B2FeNb2 (P4/mbm), spin-unpolarized / r2SCAN meta-GGA / density: 7.87 g/cm³ / cohesive energy: 6.51 eV/atom / states at Fermi level: 0.47 per eV per atom
InRh2Zr2 (P4/mbm) / r2SCAN meta-GGA / density: 8.95 g/cm³ / energy above competing phases: 2 meV/atom / cohesive energy: 5.72 eV/atom / states at Fermi level: 0.59 per eV per atom
Hf6LuSc2 (R3m) / r2SCAN meta-GGA / density: 10.50 g/cm³ / energy above competing phases: 39 meV/atom / cohesive energy: 5.58 eV/atom / states at Fermi level: 0.90 per eV per atom
MnNaNiO4 (P-1) / r2SCAN+rVV10 / density: 4.33 g/cm³ / energy above competing phases: -8 meV/atom / cohesive energy: 4.75 eV/atom